Calculated properties

Within HISS, Cu at the Si position (site 2 of 3) in HP2-SiS2 (1 in 12) (remark: doubtful) is found to have a total magnetic moment per cell of 1 μ_B and a largest local spin magnetic moment μ_spin of 0.238 μ_B.